Simulation summary

We ran PBEsol on HSE06 geometries on the H–O complex (H_i–O_N) in h-BN (P63/mmc) (at the measured lattice, charge +1, spin 1/2, about Cs symmetry, nucleus: B with 3 N at 1.44 to 1.46 Å, 2.35 Å from the atom with the most spin, mean of 2 alike) and found that its isotropic ¹¹B hyperfine coupling a is -2.77 MHz, its axial ¹¹B hyperfine coupling b (A∥ = a + 2b) is 1.10 MHz, its quadrupole coupling eQVzz/h of ¹¹B is 3.44 MHz and its net spin on the atom (in its Voronoi cell) is 0.006 electrons.